Calculated properties

TaLuO4 [P2/c, No. 13], S(O) (4-fold site), sublattice concentration 1/16
functional: HSE06
substitution energy: 4.1 eV

BiAlS2 [P2/c, No. 13], (110) surface plane, t_film = 9.6 Å
functional: rev-vdW-DF2
IP: 5.4 eV